Compound, Symmetry, Method, Magnetization M [Bohr magnetons per atom]
cubic La3Zn, Pm-3m, r²SCANh, 0.00